DFT results

## Si(111), with one Cl on each top Si atom, after adsorbing 1.7 Cl per nm², removal of one surface atom as SiCl(g), 1.15 nm² cell
RPBE//r2SCAN+rVV10 results
remark: not checked against measurements; a rebuilt layer, which a real surface needn't reach; an upper bound
E<sub>removal</sub> (easiest site found, any ligands from the surface): 3.97 eV

## Si0.5Ge0.5(100), with OH on each dimer's Si and H on its Ge, on alternate sides of the row, after replacing 0.8 OH per nm² by F, removal of one surface atom as SiF(g), simulation cell with a 1.23 nm² cross-section parallel to the surface
rev-vdW-DF2//r2SCAN+rVV10 results
remark: not checked against measurements; an upper bound; one random arrangement of the alloy
E<sub>removal</sub> (easiest site found, any ligands from the surface): 5.41 eV

## clean Cu(110) surface after uptake of 11.2 F atoms/nm², removal of one surface atom as Cu(g), simulation cell with a 0.72 nm² cross-section parallel to the surface
RPBE//r2SCAN+rVV10 results
remark: not checked against measurements; a rebuilt layer, which a real surface needn't reach; an upper bound
E<sub>removal</sub> (easiest site found, any ligands from the surface): 3.09 eV

## initially bare Al(111), after adsorbing 21.8 H per nm², removal of one surface atom as AlH3(g), 0.83 nm² cell
rev-vdW-DF2//r2SCAN+rVV10 results
remark: not checked against measurements; a rebuilt layer, which a real surface needn't reach; an upper bound
E<sub>removal</sub> (easiest site found, any ligands from the surface): 1.87 eV